formula, symmetry, case, method, remark, result
cubic RuAl (ruthenium aluminide), #221, "unsupported Ø 1.84 nm nanowire with [100] axial orientation, made, 60-atom Al₃₀Ru₃₀ repeat unit", r2SCAN, "magnetic here, unlike the bulk, perhaps spuriously; functionals differ widely on its moments", maximum magnetic moment per atomic site 1.16 μB; minimum atomic magnetic moment m_min (negative when opposite to the largest moment) -1.16 μB; net total of the atom-resolved magnetic moments (60-atom cell) 0.01 μB
hexagonal Ru (ruthenium), #194, "unsupported Ø 0.99 nm nanowire with [0001] axial orientation, made, 24 atoms in one repeat length", r2SCAN, "magnetic here, unlike the bulk, perhaps spuriously; functionals differ widely on its moments", maximum magnetic moment per atomic site 1.28 μB; minimum atomic magnetic moment m_min (negative when opposite to the largest moment) -1.28 μB; net total of the atom-resolved magnetic moments (24-atom cell) 0.00 μB
cubic Rh (rhodium metal), #225, "freestanding (110) thin film (t = 0.94 nm), thickness of 7 atomic planes", PBEsol on rescaled r2SCAN geometries, functionals differ widely on its moments, maximum magnetic moment per atomic site 0.00 μB
Mo, Im-3m, "cleavage through a sheet of interstitial H in the (100) plane, 10.07 H per nm² or 1 per primitive cell of the plane, neutral cell, cut between atomic planes 1.58 Å apart", r2SCAN, r2SCAN probably overstates the clean faces' magnetism, maximum local magnetic moment at a rigid opening of 2.2 Å 0.72 μB; largest magnetic moment on any atom after complete rigid separation 0.66 μB
cubic Co (cobalt), #225, "unsupported Ø 0.48 nm nanowire with [100] axial orientation, made, 6 atoms in one repeat length", RPBE on rescaled PBEsol geometries, -, maximum magnetic moment per atomic site 1.91 μB; minimum atomic magnetic moment m_min (negative when opposite to the largest moment) 1.82 μB; net total of the atom-resolved magnetic moments (6-atom cell) 11.28 μB
tetragonal NbAs (niobium arsenide), #109, "freestanding (112) thin film (t = 1.13 nm), 10-atomic-layer slab, asymmetrically terminated, topmost layer Nb", r2SCAN, "magnetic here, unlike the bulk, perhaps spuriously; functionals differ widely on its moments", maximum magnetic moment per atomic site 0.90 μB; minimum atomic magnetic moment m_min (negative when opposite to the largest moment) -0.03 μB; net total of the atom-resolved magnetic moments (20-atom cell) 3.16 μB